First-principles data

Calculations on Ti$_5$NbIr$_6$ in No. 71 (on the lattice of Ti5NbCo6) with r²SCAN yield a bulk modulus of 455 GPa.
With HSE06, we obtain for MgCdZn2Se2S2 in Cm a bulk modulus of 59 GPa.
With GGA-PBEsol, we obtain for ZrTa$_2$Fe$_3$ in No. 123 a bulk modulus of 207 GPa.
Calculations on InGa$_3$AsP$_3$ in No. 38 with r²SCAN yield a bulk modulus of 77 GPa.
Calculations on CoSc2O in R-3m with HSE06 yield a bulk modulus of 139 GPa.
Calculations on Co2C in Pbcn with SevenNet-l3i5 (machine-learned potential) yield a bulk modulus of 249 GPa.
With GGA-PBEsol, we obtain for Sc$_2$Co$_3$Al in No. 194 a bulk modulus of 150 GPa.
Calculations on BaCaBi in P4/nmm with PET-MAD-S 1.6 (machine-learned potential) yield a bulk modulus of 26 GPa.